Computed values

Calculations on the gas-phase reaction AlH3(PMe3) → AlH3 + PMe3 with PBE0-D3(BJ) yield an interatomic distance from aluminum to the phosphorus atom of the leaving ligand in the reactant of 2.445 angstrom, an overall Wiberg-Mayer bond order between the leaving ligand and the rest of the complex of 0.65, a relaxed force constant of the breaking bond of 92 N/m, a net Bader charge on the leaving group in the reactant of 0.04 e and an electronic dissociation energy to unrelaxed fragments of 154 kJ/mol.
With PBE0-D3(BJ), we obtain for the gas-phase reaction AlEt3(PMe3) → AlEt3 + PMe3 an interatomic distance from aluminum to the phosphorus atom of the leaving ligand in the reactant of 2.495 angstrom, an overall Wiberg-Mayer bond order between the leaving ligand and the rest of the complex of 0.57, a relaxed force constant of the breaking bond of 74 N/m, a net Bader charge on the leaving group in the reactant of 0.05 e and an electronic dissociation energy to unrelaxed fragments of 140 kJ/mol.